First-principles data

At the HSE06 level, C6H7BrN2O2 in Fdd2 shows a computed band gap of 3.11 eV.

According to r²SCAN, Mo3Mn in Pm-3n has a mean spins with what they induce (Mn) of 2.84 μB.